cubic MoO6Sr2Zn, at 2 GPa / DFT-PBEsol (remark: doubtful) / lattice constant a: 7.865 Å / density: 5.906 g/cm³ / mean distance from the Zn site to its 6 nearest neighbours: 2.033 Å
HfZr3O8 (P-4m2), +0.5% biaxial strain in the (001) plane / DFT-PBEsol / lattice constant a: 3.596 Å / lattice constant c: 10.31 Å / density: 7.228 g/cm³ / mean distance to the nearest neighbour: 2.077 Å / shortest distance from O to its first shell of neighbours: 2.069 Å / longest distance from O to its first shell of neighbours: 2.080 Å
BFe2Mo3 (#213) / DFT-PBE / lattice constant a: 6.790 Å
Hf2NbO6 (P-3m1), -1.5% uniaxial strain along [1-100] / DFT-PBEsol / lattice constant a: 3.490 Å / lattice constant c: 8.760 Å / density: 9.710 g/cm³ / mean distance to the nearest neighbour: 2.141 Å / shortest distance from Nb to its first shell of neighbours: 2.139 Å / longest distance from Nb to its first shell of neighbours: 2.162 Å
ordered Ge0.875Si0.125C (#156) / rev-vdW-DF2 / lattice constant a: 2.992 Å / lattice constant c: 26.69 Å / density: 5.077 g/cm³ / mean distance to the nearest neighbour: 1.892 Å
As4BaNi2 (#70) / DFT-PBE / lattice constant a: 5.720 Å / lattice constant b: 10.31 Å / lattice constant c: 20.38 Å
Cs2NaCoF6 (Fm-3m), -0.5% uniaxial strain along [111] / DFT-PBEsol / lattice constant a: 8.646 Å / density: 4.745 g/cm³ / mean distance to the nearest neighbour: 2.211 Å / shortest distance from Co to its first shell of neighbours: 1.946 Å / longest distance from Co to its first shell of neighbours: 1.946 Å / mean transverse strain: 0.135 %
ZrTi3N4 (C2/m) / DFT-PBE / lattice constant a: 10.17 Å / lattice constant b: 3.071 Å / lattice constant c: 5.340 Å / density: 5.881 g/cm³ / mean distance to the nearest neighbour: 2.116 Å / β of the conventional cell: 99.96 °